Computed values

formula, system, theory, remark, result
slab of Pca2_1 Hf0.5Zr0.5O2(111) in contact on both sides with the (111) surface of short-circuited iridium electrodes, "6 cation planes thick, ordered alloy, fcc Ir strained to fit the film, abrupt single-domain model, polarization counted from cubic fluorite, with 1/2 O removed and 1/2 F added for each outermost cation at its top interface, polarized toward the top interface", PBEsol with a finer k-mesh on r2SCAN+rVV10 geometries, not checked against measurements; includes any change in the interface's reconstruction, "energy change from the stoichiometric interface (relative to O2 and F2 at 0 K, uncorrected) -0.48 eV per O replaced"
zero-bias MIM junction of FE ZrO2(111) (Pca2_1) with Ru(0001) on both sides, "6 cation planes thick, hcp Ru strained to fit the film, abrupt single-domain model, polarization counted from cubic fluorite, with 1/2 O removed and 1/2 N added for each outermost cation at its top interface, polarized toward the top interface", PBEsol with a finer k-mesh on r2SCAN+rVV10 geometries, not checked against measurements; includes any change in the interface's reconstruction, "energy change from the stoichiometric interface (relative to O2 and N2 at 0 K, uncorrected) 1.69 eV per O replaced"